{"formula": "sulfur at the (20-21)[1-210] symmetric tilt grain boundary in hcp ruthenium", "case": "most stable interstitial site, one solute atom per 0.72 nm²", "xc": "DFT-r2SCAN", "remark": "this method missed its lab check", "impurity segregation energy with respect to the substitutional position in bulk Ru (negative = attractive) [eV]": -0.59}